Computed values

RbSnS<sub>4</sub> (space group P2<sub>1</sub>/c) by r²SCAN+rVV10 -> VB1–VB2 splitting 0.03 eV
Mn<sub>2</sub>FeGe (space group P4/mmm) by r2SCAN -> electric field gradient V<sub>zz</sub> at Ge 2.44 ×10²¹ V/m², asymmetry parameter of the electric field gradient at Ge 0.43, Ge NQCC (absolute value) 11.6 MHz, highest pure quadrupole resonance frequency of germanium 1.90 MHz
UAg₂Cs₂Te₄ (space group No. 12) by HSE06 -> calculated energy band gap 1.17 eV
Pd<sub>3</sub>BiTe (space group P2/m) by r2SCAN -> imaginary dielectric function ε<sub>2</sub> (interband only) at 3 eV 8.2, imaginary dielectric function ε<sub>2</sub> (interband only) at 5 eV 5.9
In<sub>2</sub>GaBi<sub>2</sub> (space group Ibam) by r²SCAN+rVV10 -> In 5s partial density of states at the Fermi level per eV per In atom 0.12, In 5p partial density of states at the Fermi level per eV per In atom 0.25, Ga 4s partial density of states at the Fermi level per eV per Ga atom 0.12, Ga 4p partial density of states at the Fermi level per eV per Ga atom 0.27, Bi 6s partial density of states at the Fermi level per eV per Bi atom 0.039, Bi 6p partial density of states at the Fermi level per eV per Bi atom 0.53
La<sub>3</sub>GeS<sub>2</sub> (space group P-3m1) by r²SCAN+rVV10 -> electric field gradient V<sub>zz</sub> at Ge 2.96 ×10²¹ V/m², asymmetry parameter of the electric field gradient at Ge 0.00, Ge NQCC (absolute value) 14.0 MHz, highest pure quadrupole resonance frequency of germanium 2.34 MHz, electric field gradient V<sub>zz</sub> at S -0.89 ×10²¹ V/m², asymmetry parameter of the electric field gradient at S 0.00
Y2Cu2O5 (space group Pnma) by r2SCAN -> average Bader volume per Y atom 12.3 Å³, average Bader volume per Cu atom 14.1 Å³, average Bader volume per O atom 14.2 Å³
Tl<sub>2</sub>NpTe<sub>3</sub> (space group C2/m) by r²SCAN+rVV10 -> electron effective mass along an axis tilted 15 degrees from [10−1] 7.4 m_0, electron effective mass along an axis tilted 17 degrees from [101] 9.4 m_0, conduction-band effective mass along b 9.7 m_0